Simulation summary

crystal & space group & case & theory & remark & surface energy per unit area [J/m2] \\
\hline
PbCdSeTe & R3m, #160 & (11-20) facet, 6.4 Å thick film & DFT (PBE) & doubtful: it includes the strain energy of another functional's geometry & 0.17 \\
BaSrZn2O2S2 & Amm2 & (010) surface, 9.6 Å film & PET-OMat-S (machine-learned potential) & - & 0.63 \\
GdRuPdSi2 & I-4m2, #119 & (100) facet, 6.1 Å thick film & DFT (PBE) & - & 1.75 \\
CoFe & Cmme & (110) surface, 9.1 Å film & MEAM (force field) & doubtful: this method may have relaxed the cell to another structure than the given one & 2.09 \\
PdNiSi2 & Pmc2_1, #26 & (010) facet, 17.5 Å thick film & PET-OMat-S (machine-learned potential) & - & 1.51 \\
Au5CuSn6 & P-3m1 & (10-10) surface, 11.4 Å film & optB88-vdW & doubtful: it includes the strain energy of another functional's geometry & 0.87 \\
rhombohedral elemental antimony & - & (11-20) facet, 6.6 Å thick film & PBE+D4 & doubtful: it includes the strain energy of another functional's geometry & 0.66 \\
Sc5AlN6 & C2/m & (100) surface, 6.7 Å film & PET-OMAD-S (machine-learned potential) & - & 1.23 \\
Fe2P-type Pt2Ge & P-62m & (10-10) surface, 17.8 Å film & DFT (PBE) & - & 1.25 \\
Nb2W3Mo2 & C2/m, #12 & (100) facet, 9.9 Å thick film & r2SCAN meta-GGA & doubtful: it includes the strain energy of another functional's geometry & 3.24 \\
Pb6S3Se2Te & C2/m, #12 & (100) facet, 19.2 Å thick film & DFT (PBE) & doubtful: it includes the strain energy of another functional's geometry & 0.35 \\
Pd3Fe & Pmmn & (100) surface, 4.4 Å film & MEAM (force field) & - & 1.68 \\
Ga2AlPAs2 & P3m1 & (11-20) surface, 8.0 Å film & DFT (PBEsol) & - & 0.75 \\
B1 lutetium monosulfide & - & (110) facet, 5.6 Å thick film & DFT (PBE) & doubtful: it includes the strain energy of another functional's geometry & 1.09 \\
zinc-blende CdSe & F-43m & (110) surface, 6.5 Å film & DFT-LDA & doubtful: it includes the strain energy of another functional's geometry & 0.46 \\
TaWN2 & Imm2, #44 & (100) facet, 5.8 Å thick film & PET-OMat-S (machine-learned potential) & - & 2.10 \\
W2MoSi6 & Fmmm, #69 & (010) facet, 3.9 Å thick film & DFT (PBE) & - & 2.35 \\
Sc2AlAs3 & Immm, #71 & (001) facet, 11.5 Å thick film & DFT-LDA & doubtful: it includes the strain energy of another functional's geometry & 1.36 \\
rock-salt SrSe & Fm-3m & (110) surface, 11.0 Å film & SevenNet-l3i5 (machine-learned potential) & - & 0.71 \\
NiFe & C2/m, #12 & (100) facet, 16.2 Å thick film & DFT (PBE) & doubtful: it includes the strain energy of another functional's geometry & 1.91 \\
MnTiAsSb & P3m1, #156 & (11-20) facet, 7.5 Å thick film & DFT (PBE) & - & 1.01 \\
FeB-type titanium monosilicide & - & (001) facet, 9.9 Å thick film & DFT (PBE) & doubtful: it includes the strain energy of another functional's geometry & 2.38 \\
La2Ni2In & P4/mbm, #127 & (100) facet, 11.3 Å thick film & DFT (PBE) & doubtful: it includes the strain energy of another functional's geometry & 1.04 \\
CuAu-type PtNi & - & (110) facet, 7.6 Å thick film & DFT (PBEsol) & - & 2.44 \\